Computed values

Task: estimate the r2SCAN result for TiAgIn (P6₃/mmc).
Answer: theoretical bandgap energy 0.00 eV

Task: estimate the PBEsol+DMFT result for Hf₂RhPt₃ (P4mm).
Answer: theoretical bandgap energy 0.00 eV

Q: What does HSE06 give for ordered Mg₀.₈Zn₀.₂O (Immm)?
A: The theoretical bandgap energy is 5.17 eV.

Task: estimate the AM05 result for ordered Si₀.₅Ge₀.₅ (Pmma).
Answer: theoretical bandgap energy 0.33 eV
In the lab, Si0.5Ge0.5 (alloy, amorphous) shows an optical gap of 1.43 eV (film, hydrogenated a-Si,Ge:H, about 50 at.% Ge, magnetron sputtered, Tauc plot).

Task: estimate the evGW0@r2SCAN result for CuAlSeTe (I212121).
Answer: theoretical bandgap energy 1.73 eV

Task: estimate the PBEsol+D3(BJ) result for BaSr₃Mg₂As₄ (Cm) (-0.75% axial strain in the [001] direction).
Answer: theoretical bandgap energy 0.92 eV

Task: estimate the B3PW91 result for LaMnSbO₆ (P312) (-2% biaxial strain parallel to (10-10)).
Answer: theoretical bandgap energy 4.36 eV

Q: What does PBEsol give for Ba₂Au₂SnSbGe₄ (Amm2)?
A: The theoretical bandgap energy is 0.00 eV.

Q: What does r2SCAN+D3(BJ)-ATM give for CaY₂Ag₂Au (I4mm)?
A: The theoretical bandgap energy is 0.00 eV.

Task: estimate the HSEsol result for PdNiSi₂ (Pmm2).
Answer: theoretical bandgap energy 0.00 eV

Task: estimate the OFR2 result for Ca4SeS5 (Cm).
Answer: theoretical bandgap energy 1.52 eV

Q: What does HSE06+D3(BJ) give for SiSTe (R-3m) (+1.5% biaxial strain parallel to (0001))?
A: The theoretical bandgap energy is 0.00 eV.